| Formula | Symmetry | System | Method | Energy of cleavage [J m⁻²] |
|---|---|---|---|---|
| F$_2$O$_6$P$_2$Zr | P$\bar{3}$m1 | 2D form, 2 ML | rev-vdW-DF2 | 0.22 |